DFT results

MS-PBEl gives In_V in triclinic Hf2VTe6 in P-1, #2 (1 in 4) (remark: doubtful: it includes the strain energy of another functional's geometry) a ΔE_sub of 1.1 eV. PET-OMat-S (machine-learned potential) gives Mo substituting for Mn in ZrMnGe2 in P4/nmm (1 in 8) a ΔE_sub of 0.6 eV. GGA-PBEsol predicts that Fe_Mn in cubic WMn2 in Fd-3m, #227 (1 in 16) has a ΔE_sub of 0.0 eV. PET-MAD-S 1.6+D3(BJ) (machine-learned potential) predicts that Cd_Hg (4-fold site) in orthorhombic HgS in Pmn2_1, #31 (1 in 12) has a ΔE_sub of -1.1 eV.